4H-SiC [P63mc], Al on Si's site next to O on C's site, in its lowest form at each charge
functional: r²SCAN
remark: not checked against measurements
relaxation volume ΔV<sub>rel</sub> of the +1 charge state, Fermi energy at the valence band edge: 1.2 Å^3
defect relaxation volume in charge state +1 at E<sub>F</sub> = E<sub>CBM</sub>: 1.5 Å^3
biaxial strain coefficient of the formation energy ((001) plane, tensile strain positive) in charge state +1, Fermi energy at the valence-band maximum: -74 meV/%
formation energy change per unit tensile strain under [100] uniaxial stress, q = +1, E<sub>F</sub> at the valence band maximum: -29 meV/%